Formula, Symmetry, Theory, Volume [Å^3/atom]
rhombohedral sodium tin antimonide NaSn2Sb2, R-3m, r²SCAN+rVV10, 30.2